Ir4Pt5 (I4/mmm) (constrained to the Co4Pt5 lattice) was studied in SOGGA11, where its D(E) averaged from about 0.2 eV below to about 0.2 eV above EF equals 1.163 states/eV per atom.